Calculated properties

We ran PBEsol on Hf-doped SrZrO3 perovskite (2 Hf replacing Zr per 8 f.u.) (stress-free P21/m structure, one SQS configuration) (remark: not checked against measurements; its force constants are noisier than usual) and found that its lowest zone-center optical phonon (40-atom cell, no LO-TO splitting) is 67 cm-1 and its highest zone-center optical phonon (40-atom cell, no LO-TO splitting) is 786 cm-1.
When perovskite BaZrO3 with 1 C for Zr in 8 formula units (stress-free, space group Cm) is calculated with PBEsol (remark: not checked against measurements), the lowest zone-center optical phonon (40-atom cell, no LO-TO splitting) is 31 cm-1 and the highest zone-center optical phonon (40-atom cell, no LO-TO splitting) is 1372 cm-1.
We ran PBEsol on rocksalt MgO with 1 Sc_Mg and 1 N_O per 16 f.u. (energetically most favorable arrangement found, stress-free cell (I4mm)) (remark: not checked against measurements) and found that its lowest zone-center optical phonon (32-atom cell, no LO-TO splitting) is 230 cm-1 and its highest zone-center optical phonon (32-atom cell, no LO-TO splitting) is 701 cm-1.
We ran PBEsol on Ca5Ti4O13 in the Ruddlesden-Popper structure (stress-free, space group Cmc21) (remark: not checked against measurements) and found that its lowest zone-center optical phonon (44-atom cell, no LO-TO splitting) is 42 cm-1 and its highest zone-center optical phonon (44-atom cell, no LO-TO splitting) is 792 cm-1.